{"compound": "Ba-doped polar orthorhombic HfO2 (Pca2₁) with Ba on 3.12% of cation sites and charge-compensating vacancies on 1.56% of O sites", "system": "film constrained in plane to the (111) net of the polar phase, biaxially strained by +3%, own lowest-energy orientation, alloy modeled by one Hf31BaO63 SQS", "method": "PBEsol", "remark": "not checked against measurements", "total energy relative to the ferroelectric orthorhombic (Pca2_1) film [meV per formula unit]": 0.0}
{"compound": "tetragonal Hf0.5Zr0.5O2:Si (P42/nmc, Si at 6.25% of cations)", "system": "film constrained in plane to the (001) net of the polar phase, biaxially strained by -2%, own lowest-energy orientation, alloy modeled by one Hf15Zr15Si2O64 SQS", "method": "LDA", "remark": "the same calculation in r2SCAN+rVV10 missed its lab check; the tetragonal cell is distorted, and is tetragonal only on average", "total energy relative to the ferroelectric orthorhombic (Pca2_1) film [meV per formula unit]": -40.9}
{"compound": "Sr-doped antipolar orthorhombic Pbca ZrO2 with 3.12% Sr on the cation sites and 1.56% charge-compensating O vacancies on the O sites", "system": "film constrained in plane to the (111) net of the polar phase, biaxially strained by +2%, own lowest-energy orientation, alloy modeled by one Zr31SrO63 SQS", "method": "PBEsol", "remark": "not checked against measurements", "total energy relative to the ferroelectric orthorhombic (Pca2_1) film [meV per formula unit]": -0.7}
{"compound": "Sr-doped polar orthorhombic HfO2 (Pca2₁) with Sr on 3.12% of cation sites and charge-compensating vacancies on 1.56% of O sites", "system": "film constrained in plane to the (001) net of the polar phase, biaxially strained by 0%, own lowest-energy orientation, alloy modeled by one Hf31SrO63 SQS", "method": "r2SCAN+rVV10", "remark": "not checked against measurements", "total energy relative to the ferroelectric orthorhombic (Pca2_1) film [meV per formula unit]": 0.0}
{"compound": "HfO2 in space group Pca2₁ (No. 29)", "system": "film constrained in plane to the (011) net of the polar phase, biaxially strained by +2%, in its own energetically favored orientation", "method": "PBEsol", "remark": "not checked against measurements", "total energy relative to the ferroelectric orthorhombic (Pca2_1) film [meV per formula unit]": 0.0}
{"compound": "tetragonal (P42/nmc) HfO2 with Al on 6.25% of the cation sites and compensating vacancies on 1.56% of the O sites", "system": "clamped to the polar phase's (001) plane at +2% biaxial strain, in its own lowest orientation, one quasi-random Hf30Al2O63 cell", "method": "r2SCAN+rVV10", "remark": "this method missed its lab check; the tetragonal cell is distorted, and is tetragonal only on average", "total energy relative to the ferroelectric orthorhombic (Pca2_1) film [meV per formula unit]": 21.6}
{"compound": "Ca-doped antipolar orthorhombic Pbca ZrO2 with 3.12% Ca on the cation sites and 1.56% charge-compensating O vacancies on the O sites", "system": "film constrained in plane to the (001) net of the polar phase, biaxially strained by +3%, own lowest-energy orientation, alloy modeled by one Zr31CaO63 SQS", "method": "PBEsol", "remark": "not checked against measurements", "total energy relative to the ferroelectric orthorhombic (Pca2_1) film [meV per formula unit]": -26.2}
{"compound": "tetragonal ZrO2:Ti (P42/nmc, Ti at 6.25% of cations)", "system": "film constrained in plane to the (111) net of the polar phase, biaxially strained by +3%, own lowest-energy orientation, alloy modeled by one Zr30Ti2O64 SQS", "method": "LDA", "remark": "the same calculation in r2SCAN+rVV10 missed its lab check; the polar phase is strongly distorted; the tetragonal cell is distorted, and is tetragonal only on average", "total energy relative to the ferroelectric orthorhombic (Pca2_1) film [meV per formula unit]": -12.3}
{"compound": "polar orthorhombic (Pca21) Hf0.5Zr0.5O2 with La on 6.25% of the cation sites and compensating vacancies on 1.56% of the O sites", "system": "clamped to the polar phase's (111) plane at -3% biaxial strain, in its own lowest orientation, one quasi-random Hf15Zr15La2O63 cell", "method": "r²SCAN", "remark": "not checked against measurements", "total energy relative to the ferroelectric orthorhombic (Pca2_1) film [meV per formula unit]": -1.3}
{"compound": "tetragonal ZrO2:Ce (P42/nmc, Ce at 6.25% of cations)", "system": "film constrained in plane to the (111) net of the polar phase, biaxially strained by 0%, own lowest-energy orientation, alloy modeled by one Zr30Ce2O64 SQS", "method": "LDA", "remark": "the same calculation in r2SCAN+rVV10 missed its lab check", "total energy relative to the ferroelectric orthorhombic (Pca2_1) film [meV per formula unit]": -0.7}
{"compound": "monoclinic P21/c HfO2 doped with 6.25% Ti on the cation sites", "system": "film constrained in plane to the (111) net of the polar phase, biaxially strained by 0%, own lowest-energy orientation, alloy modeled by one Hf30Ti2O64 SQS", "method": "LDA", "remark": "not checked against measurements; the monoclinic phase is strongly distorted", "total energy relative to the ferroelectric orthorhombic (Pca2_1) film [meV per formula unit]": 44.3}
{"compound": "Ca-doped polar orthorhombic Hf0.5Zr0.5O2 (Pca2₁) with Ca on 3.12% of cation sites and charge-compensating vacancies on 1.56% of O sites", "system": "film constrained in plane to the (111) net of the polar phase, biaxially strained by -1%, own lowest-energy orientation, alloy modeled by one Zr16Hf15CaO63 SQS", "method": "r²SCAN", "remark": "not checked against measurements", "total energy relative to the ferroelectric orthorhombic (Pca2_1) film [meV per formula unit]": 0.0}
{"compound": "Y-doped antipolar orthorhombic Pbca ZrO2 with 6.25% Y on the cation sites and 1.56% charge-compensating O vacancies on the O sites", "system": "film constrained in plane to the (111) net of the polar phase, biaxially strained by +2%, own lowest-energy orientation, alloy modeled by one Zr30Y2O63 SQS", "method": "PBEsol", "remark": "not checked against measurements", "total energy relative to the ferroelectric orthorhombic (Pca2_1) film [meV per formula unit]": -2.0}
{"compound": "Sc-doped polar orthorhombic ZrO2 (Pca2₁) with Sc on 6.25% of cation sites and charge-compensating vacancies on 1.56% of O sites", "system": "film constrained in plane to the (001) net of the polar phase, biaxially strained by 0%, own lowest-energy orientation, alloy modeled by one Zr30Sc2O63 SQS", "method": "HSE06 on r2SCAN+rVV10 geometries", "remark": "not checked against measurements", "total energy relative to the ferroelectric orthorhombic (Pca2_1) film [meV per formula unit]": 0.0}
{"compound": "tetragonal ZrO2 (P42/nmc)", "system": "film constrained in plane to the (001) net of the polar phase, biaxially strained by +1%, in its own energetically favored orientation", "method": "r²SCAN", "remark": "the same calculation in r2SCAN+rVV10 missed its lab check", "total energy relative to the ferroelectric orthorhombic (Pca2_1) film [meV per formula unit]": 36.9}
{"compound": "Ga-doped, O-deficient tetragonal Hf0.5Zr0.5O2 (P42/nmc) with Ga on 6.25% of cation sites and compensating vacancies on 1.56% of O sites", "system": "film constrained in plane to the (111) net of the polar phase, biaxially strained by -1%, own lowest-energy orientation, alloy modeled by one Hf15Zr15Ga2O63 SQS", "method": "r2SCAN+rVV10", "remark": "this method missed its lab check; the tetragonal cell is distorted, and is tetragonal only on average", "total energy relative to the ferroelectric orthorhombic (Pca2_1) film [meV per formula unit]": 3.2}
{"compound": "Si:HfO2 in the antipolar Pbca phase, 6.25 cation% Si", "system": "film constrained in plane to the (001) net of the polar phase, biaxially strained by -1%, own lowest-energy orientation, alloy modeled by one Hf30Si2O64 SQS", "method": "r2SCAN+rVV10", "remark": "not checked against measurements", "total energy relative to the ferroelectric orthorhombic (Pca2_1) film [meV per formula unit]": 7.2}
{"compound": "Ti:Hf0.5Zr0.5O2 in the antipolar Pbca phase, 6.25 cation% Ti", "system": "film constrained in plane to the (001) net of the polar phase, biaxially strained by -1%, own lowest-energy orientation, alloy modeled by one Hf15Zr15Ti2O64 SQS", "method": "LDA", "remark": "not checked against measurements", "total energy relative to the ferroelectric orthorhombic (Pca2_1) film [meV per formula unit]": -19.3}
{"compound": "Ba-doped, O-deficient tetragonal ZrO2 (P42/nmc) with Ba on 3.12% of cation sites and compensating vacancies on 1.56% of O sites", "system": "film constrained in plane to the (111) net of the polar phase, biaxially strained by -1%, own lowest-energy orientation, alloy modeled by one Zr31BaO63 SQS", "method": "r²SCAN", "remark": "the same calculation in r2SCAN+rVV10 missed its lab check", "total energy relative to the ferroelectric orthorhombic (Pca2_1) film [meV per formula unit]": 19.5}
{"compound": "Gd-doped antipolar orthorhombic Pbca Hf0.5Zr0.5O2 with 6.25% Gd on the cation sites and 1.56% charge-compensating O vacancies on the O sites", "system": "film constrained in plane to the (001) net of the polar phase, biaxially strained by -3%, own lowest-energy orientation, alloy modeled by one Hf15Zr15Gd2O63 SQS", "method": "HSE06 on r2SCAN+rVV10 geometries", "remark": "not checked against measurements", "total energy relative to the ferroelectric orthorhombic (Pca2_1) film [meV per formula unit]": -81.0}
{"compound": "Y-doped polar orthorhombic Hf0.5Zr0.5O2 (Pca2₁) with Y on 6.25% of cation sites and charge-compensating vacancies on 1.56% of O sites", "system": "film constrained in plane to the (001) net of the polar phase, biaxially strained by +1%, own lowest-energy orientation, alloy modeled by one Hf15Zr15Y2O63 SQS", "method": "HSE06 on r2SCAN+rVV10 geometries", "remark": "not checked against measurements", "total energy relative to the ferroelectric orthorhombic (Pca2_1) film [meV per formula unit]": -4.4}
{"compound": "tetragonal (P42/nmc) Hf0.5Zr0.5O2 with Ce on 6.25% of the cation sites", "system": "clamped to the polar phase's (001) plane at -3% biaxial strain, in its own lowest orientation, one quasi-random Hf15Zr15Ce2O64 cell", "method": "LDA", "remark": "the same calculation in r2SCAN+rVV10 missed its lab check", "total energy relative to the ferroelectric orthorhombic (Pca2_1) film [meV per formula unit]": -14.1}
{"compound": "Al-doped polar orthorhombic Hf0.5Zr0.5O2 (Pca2₁) with Al on 6.25% of cation sites and charge-compensating vacancies on 1.56% of O sites", "system": "film constrained in plane to the (001) net of the polar phase, biaxially strained by -2%, own lowest-energy orientation, alloy modeled by one Hf15Zr15Al2O63 SQS", "method": "PBEsol", "remark": "not checked against measurements", "total energy relative to the ferroelectric orthorhombic (Pca2_1) film [meV per formula unit]": -18.5}
{"compound": "Ca-doped polar orthorhombic HfO2 (Pca2₁) with Ca on 3.12% of cation sites and charge-compensating vacancies on 1.56% of O sites", "system": "film constrained in plane to the (001) net of the polar phase, biaxially strained by -3%, own lowest-energy orientation, alloy modeled by one Hf31CaO63 SQS", "method": "HSE06 on r2SCAN+rVV10 geometries", "remark": "not checked against measurements", "total energy relative to the ferroelectric orthorhombic (Pca2_1) film [meV per formula unit]": -72.6}
{"compound": "Ge:ZrO2 in the antipolar Pbca phase, 6.25 cation% Ge", "system": "film constrained in plane to the (111) net of the polar phase, biaxially strained by +2%, own lowest-energy orientation, alloy modeled by one Zr30Ge2O64 SQS", "method": "PBEsol", "remark": "not checked against measurements; the polar phase is strongly distorted", "total energy relative to the ferroelectric orthorhombic (Pca2_1) film [meV per formula unit]": 39.2}
{"compound": "Sc-doped, O-deficient tetragonal Hf0.5Zr0.5O2 (P42/nmc) with Sc on 6.25% of cation sites and compensating vacancies on 1.56% of O sites", "system": "film constrained in plane to the (001) net of the polar phase, biaxially strained by -3%, own lowest-energy orientation, alloy modeled by one Hf15Zr15Sc2O63 SQS", "method": "LDA", "remark": "the same calculation in r2SCAN+rVV10 missed its lab check", "total energy relative to the ferroelectric orthorhombic (Pca2_1) film [meV per formula unit]": -19.3}
{"compound": "Sc-doped, O-deficient tetragonal HfO2 (P42/nmc) with Sc on 6.25% of cation sites and compensating vacancies on 1.56% of O sites", "system": "film constrained in plane to the (001) net of the polar phase, biaxially strained by -3%, own lowest-energy orientation, alloy modeled by one Hf30Sc2O63 SQS", "method": "PBEsol", "remark": "the same calculation in r2SCAN+rVV10 missed its lab check", "total energy relative to the ferroelectric orthorhombic (Pca2_1) film [meV per formula unit]": 21.8}
{"compound": "Mg-doped antipolar orthorhombic Pbca HfO2 with 3.12% Mg on the cation sites and 1.56% charge-compensating O vacancies on the O sites", "system": "film constrained in plane to the (111) net of the polar phase, biaxially strained by -2%, own lowest-energy orientation, alloy modeled by one Hf31MgO63 SQS", "method": "r²SCAN", "remark": "not checked against measurements", "total energy relative to the ferroelectric orthorhombic (Pca2_1) film [meV per formula unit]": -19.9}
{"compound": "vacancy-compensated Al-doped ZrO2 (monoclinic, P21/c) with 6.25% Al on cation sites and 1.56% vacancies on O sites", "system": "film constrained in plane to the (001) net of the polar phase, biaxially strained by -1%, own lowest-energy orientation, alloy modeled by one Zr30Al2O63 SQS", "method": "r2SCAN+rVV10", "remark": "not checked against measurements", "total energy relative to the ferroelectric orthorhombic (Pca2_1) film [meV per formula unit]": -17.4}
{"compound": "Mg-doped polar orthorhombic ZrO2 (Pca2₁) with Mg on 3.12% of cation sites and charge-compensating vacancies on 1.56% of O sites", "system": "film constrained in plane to the (111) net of the polar phase, biaxially strained by +1%, own lowest-energy orientation, alloy modeled by one Zr31MgO63 SQS", "method": "r²SCAN", "remark": "not checked against measurements", "total energy relative to the ferroelectric orthorhombic (Pca2_1) film [meV per formula unit]": 0.0}
{"compound": "HfO2, polar orthorhombic Pca21 structure, O sublattice 3.12% vacant with no charge compensation", "system": "sharing the in-plane lattice of the polar phase's (001) film at 0% biaxial strain, in the orientation where its own energy is lowest, Hf32O62 computational cell", "method": "HSE06 on r2SCAN+rVV10 geometries", "remark": "not checked against measurements", "total energy relative to the ferroelectric orthorhombic (Pca2_1) film [meV per formula unit]": 0.0}
{"compound": "tetragonal Hf0.5Zr0.5O2:Ge (P42/nmc, Ge at 6.25% of cations)", "system": "film constrained in plane to the (111) net of the polar phase, biaxially strained by -2%, own lowest-energy orientation, alloy modeled by one Hf15Zr15Ge2O64 SQS", "method": "r²SCAN", "remark": "the same calculation in r2SCAN+rVV10 missed its lab check; the tetragonal cell is distorted, and is tetragonal only on average", "total energy relative to the ferroelectric orthorhombic (Pca2_1) film [meV per formula unit]": -24.8}